## Ge(110) surface with each top-layer Ge bonded to one H, after 8.8 O/nm² are adsorbed, reaction 1/2 O2(g) → O(surface), surface area of 1.36 nm² per cell
RPBE//r2SCAN+rVV10 results
remark: r2SCAN+rVV10 missed its lab check on metals
mean reaction energy (from zero up to this coverage): -2.40 eV
mean reaction energy (from 4.4 per nm² up to this coverage): -2.39 eV